Calculated properties

## Rh2InGe (rhodium indium germanide) [Pmmn]
DFT-r2SCAN results
mean Bader basin volume (Rh): 18.4 Å³
mean Bader basin volume (In): 18.5 Å³
mean Bader basin volume (Ge): 13.4 Å³

## As4 Ni1 Pd3 Ti1 Zr2 [Pm]
DFT-r2SCAN results
mean Bader basin volume (Zr): 13.8 Å³
mean Bader basin volume (Ti): 10.8 Å³
mean Bader basin volume (Ni): 13.3 Å³
mean Bader basin volume (Pd): 18.4 Å³
mean Bader basin volume (As): 20.8 Å³

## La3Rh3Sn intermetallic [Cmcm]
DFT-r2SCAN results
mean Bader basin volume (La): 22.5 Å³
mean Bader basin volume (Rh): 24.1 Å³
mean Bader basin volume (Sn): 25.1 Å³

## BiC3N3H6S6 [P-1]
r²SCAN+rVV10 results
mean Bader basin volume (Bi): 21.3 Å³
mean Bader basin volume (C): 8.3 Å³
mean Bader basin volume (N): 15.3 Å³
mean Bader basin volume (H): 3.6 Å³
mean Bader basin volume (S): 28.0 Å³

## Cs8Bi2S (cesium bismuth sulfide) [Immm]
r²SCAN+rVV10 results
mean Bader basin volume (Cs): 41.8 Å³
mean Bader basin volume (Bi): 70.1 Å³
mean Bader basin volume (S): 46.4 Å³

## Ca2La2N3 (calcium lanthanum nitride) [C2/m]
DFT-r2SCAN results
mean Bader basin volume (Ca): 14.9 Å³
mean Bader basin volume (La): 27.0 Å³
mean Bader basin volume (N): 19.1 Å³

## Ce3PrNd2N6 (cerium praseodymium neodymium nitride) [C2/m]
DFT-r2SCAN results
mean Bader basin volume (Ce): 17.8 Å³
mean Bader basin volume (Pr): 18.7 Å³
mean Bader basin volume (Nd): 18.1 Å³
mean Bader basin volume (N): 15.4 Å³

## VMnB (vanadium manganese boride) [P-62m]
DFT-r2SCAN results
mean Bader basin volume (V): 8.5 Å³
mean Bader basin volume (Mn): 10.2 Å³
mean Bader basin volume (B): 9.5 Å³

## Ba8PtO2 (barium platinum oxide) [C2/m]
r²SCAN+rVV10 results
mean Bader basin volume (Ba): 56.6 Å³
mean Bader basin volume (Pt): 47.7 Å³
mean Bader basin volume (O): 19.3 Å³

## Ba2Pd6GaSb [R-3m]
DFT-r2SCAN results
mean Bader basin volume (Ba): 28.0 Å³
mean Bader basin volume (Pd): 23.3 Å³
mean Bader basin volume (Ga): 15.4 Å³
mean Bader basin volume (Sb): 23.0 Å³

## Ta2GaSb3 (tantalum gallium antimonide) [P-4m2]
DFT-r2SCAN results
mean Bader basin volume (Ta): 16.4 Å³
mean Bader basin volume (Ga): 16.1 Å³
mean Bader basin volume (Sb): 24.4 Å³

## GeCl4 [P21/c]
r²SCAN+rVV10 results
mean Bader basin volume (Ge): 10.6 Å³
mean Bader basin volume (Cl): 32.4 Å³

## FrLu3F10 (francium lutetium fluoride) [P3m1]
DFT-r2SCAN results
mean Bader basin volume (Fr): 40.5 Å³
mean Bader basin volume (Lu): 11.5 Å³
mean Bader basin volume (F): 15.9 Å³

## F1 H1 Li1 [Fmmm]
r²SCAN+rVV10 results
mean Bader basin volume (Li): 2.9 Å³
mean Bader basin volume (H): 7.5 Å³
mean Bader basin volume (F): 14.6 Å³

## ScNiIn5 intermetallic [P4/mmm]
DFT-r2SCAN results
mean Bader basin volume (Sc): 13.0 Å³
mean Bader basin volume (Ni): 15.7 Å³
mean Bader basin volume (In): 24.0 Å³

## Sc2TiGaN [P4/mmm]
DFT-r2SCAN results
mean Bader basin volume (Sc): 11.2 Å³
mean Bader basin volume (Ti): 13.0 Å³
mean Bader basin volume (Ga): 30.1 Å³
mean Bader basin volume (N): 13.2 Å³